DFT results

* HfTiSe4 (space group C2/m), on the lattice of HfSnSe4: HISS calculated electronic band gap 1.14 eV
* F₃KLi₂ (space group Immm): mBEEF volume 11.5 A^3/atom
* KLaTi2O6 (space group P4/mmm): r2SCAN volume 12.0 A^3/atom
* In₃V₄ (space group P6/mmm), on the lattice of Ti4In3: PBEsol minimum optical phonon frequency ω_min at the Γ point (imaginary modes negative) -41.42 cm^-1
* IrTa₃ (space group Pm3̄n): r2SCAN mass density 17.92 g cm⁻³, nearest-neighbor distance averaged over all atoms 2.649 angstrom, a-axis lattice constant 5.145 angstrom, mean distance between the tantalum site and the 14 closest atoms 2.990 angstrom
* C₂Zr₃ (space group P3̄m1): LDA formation energy per atom -0.79 eV/atom
* GaAsSiSe (space group P3m1): LDA (remark: doubtful: the gap is so narrow that the bands may be inverted) hole conductivity effective mass (directional harmonic mean) 0.176 mₑ
* P₅Sb (space group Cm): r2SCAN0 calculated minimum vertical band gap 1.557 eV